When Zr at the Σ17(410)[001] STGB in fcc Cu (solute concentration at the boundary of 1 atom/0.79 nm²) is calculated with GGA-PBEsol (remark: the same calculation in r2SCAN missed its lab check), the segregation energy from a substitutional site in bulk Cu (negative if bound) (most stable site) is -1.77 eV.